ionizing collision of an electron with a free CuCl(NH₃) molecule producing Cu(NH₃) + Cl⁺ + 2e by PBE0-D3(BJ)//ωB97X-D3(BJ) (remark: not checked against measurements) → thermodynamic threshold (T = 0 K) 17.85 eV